Computed values

Compound	Symmetry	System	experiment	Theory	Remark	Result
orthorhombic lithium tantalum niobium oxide (Li2TaNbO6)	No. 44	-	-	DFT (r2SCAN)	-	hole effective mass mh* harmonically averaged over directions 1.644 m_e
trigonal sodium lanthanum selenide (NaLaSe2)	No. 164	-	-	LMBJ	-	calculated band gap 2.85 eV
Mg3CdTeS3	R3m	+1% uniaxial strain along [11-20]	-	DFT (r2SCAN)	-	E_strained − E_unstrained 0.395 meV atom⁻¹; uniaxial tensile stress (negative in compression) 0.489 GPa
Ca2CdZnSe2S2	C2	-	-	DFT (r2SCAN)	-	average volume per atom 28.1 Å3/atom
RbVOBr3Cl	P1	-	-	PET-OMat-S (machine-learned potential)	doubtful: it relaxed to a cell whose proportions differ from the given one's by over 8%	polycrystalline shear wave velocity 0.980 km/s; Debye temperature derived from elastic moduli 100.8 K
tetragonal barium calcium selenide (Ba3CaSe4)	No. 123	-	-	TASK	-	hole effective mass mh* harmonically averaged over directions 0.636 m_e
trigonal titanium tin sulfide (Ti2Sn3S10)	No. 164	-	-	rVV10	-	average volume per atom 22.1 Å3/atom
tetragonal magnesium palladium phosphide (MgPd5P)	No. 123	-	-	DFT (r2SCAN)	-	DOS near EF (about ±0.2 eV) 0.284 states/eV per atom
HfN	P-62m	-	HfN (cubic, Fm-3m): formation enthalpy -88.24 kcal/mol	SevenNet-0 (machine-learned potential)	-	formation enthalpy -1.54 eV atom⁻¹
ScIr3B2	P6/mmm	-	-	OFR2	-	DOS near EF (about ±0.2 eV) 0.326 states/eV per atom
hexagonal copper(I) telluride (Cu2Te)	No. 194	-	-	HSEsol	-	calculated min. direct gap 0.224 eV
orthorhombic copper bismuth sulfide (CuBiS2)	No. 62	-	band gap 1.65 eV	HISS	-	calculated min. direct gap 1.770 eV
MgCdZn2Te4	Amm2	-	-	r2SCAN+D3(BJ)	without LO-TO splitting	maximum zone-center phonon frequency (no LO-TO splitting) 277 cm⁻¹
CaV2O6	C2/m	-	-	hybrid DFT (HSE06)	-	average volume per atom 15.1 Å3/atom
rhombohedral Mg-Ga compound Mg5Ga	No. 155	-	-	LAK	-	DOS near EF (about ±0.2 eV) 0.370 states/eV per atom
triclinic InPO2S2	No. 1	-	-	SevenNet-0 (machine-learned potential)	-	isotropic shear modulus μ (Hill approximation) 8.39 GPa; aggregate Young's modulus Y (VRH) 21.33 GPa; isotropic Poisson ratio (VRH) 0.271; longitudinal sound velocity vl (polycrystalline) 2.987 km/s; polycrystalline shear wave velocity 1.676 km/s; Debye temperature derived from elastic moduli 197.0 K
hexagonal Ga-Al compound Ga7Al	No. 187	-	-	WC	-	calculated band gap 0.00 eV
tetragonal Mg-Ag-In compound Mg3Ag2In	No. 123	-	-	DFT (r2SCAN)	-	average volume per atom 19.5 Å3/atom
trigonal VInSbF6	No. 143	(0001) in-plane biaxial strain of +2%, no out-of-plane cell relaxation	-	r2SCAN+rVV10	without LO-TO splitting	maximum zone-center phonon frequency (no LO-TO splitting) 463 cm⁻¹
Ti2WIn	P4/mmm	+1% uniaxial strain along [110]	-	DFT (r2SCAN)	-	min. optical phonon freq. at Γ (imag. as negative) 119.3 cm⁻¹
orthorhombic copper tin telluride (Cu2SnTe3)	No. 44	-1.6% (001) biaxial strain	-	DFT (r2SCAN)	-	maximum first-shell Te–neighbour separation r_max 2.855 angstrom; strain component in the direction normal to (001) 1.875 %
AgGaCl3Br	P1	-1% uniaxial strain along [100]	-	hybrid DFT (HSE06)	-	average volume per atom 33.5 Å3/atom
monoclinic Si2STeSe2	No. 8	-	-	rVV10	-	formation enthalpy -0.32 eV atom⁻¹
orthorhombic Y-Zn-Ga compound Y2ZnGa	No. 38	-	-	DFT-PBEsol	without LO-TO splitting	maximum zone-center phonon frequency (no LO-TO splitting) 201 cm⁻¹